Crystal  System  Theory  Remark  Result
fluorinated monoclinic HfO2(-111), with 18.3 F per nm²  ligand transfer F* + AlH(CH3)2 → H* + AlF(CH3)2, which hands H to a top Hf atom (originally bonded to 5 F and 3 O), 1.31 nm² cell  r2SCAN+rVV10  the starting site has a lower form; the surface is metastable, as it has a lower form  ZPE correction to E_ads before reaction 0.12 eV
substitutional N at the O site in amorphous InGaZnO₄ quenched at 3 K/ps  charge +1, as N bonded to an O, with O bonded to Ga at 2.01 Å, In at 2.29 Å, Zn at 2.46 Å, and N bonded to In at 2.10 Å, In at 2.28 Å, In at 2.32 Å  r²SCAN  a learned potential made the glass  interatomic distance of the O–N bond 1.562 angstrom; highest defect-mode frequency in the harmonic, fixed-host approximation 714 cm^-1; Bader charge on that O atom -0.90 e; Bader charge on that N atom -0.90 e
the first intermediate in the aqueous cleavage of the Si-O bond of Si(OSiH3)2Cl-OSiH3 (a cluster model of SiO2) by water (helped by H3PO4)  3 further explicit waters, etchant at 1 mol/L, associative path; at this point: adduct  B3LYP-D4/C-PCM  a structure keeps a stray imaginary mode  Si–O_LG distance (LG: leaving group) 1.620 angstrom
aqueous equilibrium [Ce(HO2)(H2O)7]³⁺ ⇌ [Ce(O2)(H2O)6]²⁺ + H2O + H⁺  ligand, in any protonation state: peroxide  ωB97M-V/SMD//B3LYP-D4 with no outer waters and a literature proton hydration energy  this method missed its lab check; the method's mean absolute error on like measurements is 4.1 log units; a structure keeps a stray imaginary mode  acid ionization constant (pK_a) at 25 °C -7.5; standard molar Gibbs energy of reaction at 25 °C -42.9 kJ/mol
SiBrCl₃ on Si-terminated TiSi(210) (b < c < a setting)  -  r2SCAN+rVV10//rev-vdW-DF2  the same calculation in rev-vdW-DF2 missed its lab check on binding energies  harmonic ΔG_ads at 200 °C, 10 Pa 0.59 eV; harmonic ΔG_ads at 300 °C, 10 Pa 0.84 eV; harmonic ΔG_ads at 400 °C, 10 Pa 1.08 eV
aqueous-phase Si–Br scission of SiH₃-Br by HF  3 additional explicit water molecules, 1 M etchant, associative mechanism  r2SCAN-D4/SMD//B3LYP-D4  this method missed its lab check  maximum Gibbs energy rise from the reactants or any minimum to a later transition state at 25 °C 23.9 kJ/mol; common logarithm of the transition-state theory (TST) rate per bond per second in 1 molar etchant at 25 °C 8.6
a shorted capacitor of polar (Pca21) Hf0.5Zr0.5O2 (111) between Mo(111) electrodes  6 cation planes thick, ordered alloy, bcc Mo strained to fit the film, abrupt single-domain model, polarization counted from cubic fluorite  r2SCAN+rVV10  this method missed its lab check; the electrode is strained by up to 7.2%; includes any change in the interface's bonding  electron barrier change ΔΦ_n upon polarization switching (away from the electrode minus toward it) -0.31 eV; switching-induced shift of the electron injection barrier, extrapolated to a thick film (P away from minus toward the electrode) -0.27 eV; effective interfacial screening length -0.037 angstrom
reaction Ni(iPr-amd)* → Ni(CH3CH(CH3)NC(CH3)NC(CH3)CH3)* + H* on Al/Ni-terminated NiAl(110)  iPr-amd: N,N'-diisopropylacetamidinate  rev-vdW-DF2  this method puts whole depositions too far uphill  reaction energy relative to isolated adsorbed species, without coadsorbate interactions 0.49 eV